compound & case & functional & Wiberg bond order between tin and the coordinated carboxyl oxygen & WBI(Sn–OH) & Sn–OH₂ bond order (Wiberg) \\
\hline
[Sn(C$_2$H$_3$O$_2$)(OH)(H$_2$O)] (solvent: water) & distorted trigonal pyramidal, singlet, ligand bound by 1 carboxyl O; ligand, in any protonation state: acetate & ωB97M-V/SMD//B3LYP-D4 with no outer waters & 0.43 & 0.68 & 0.34 \\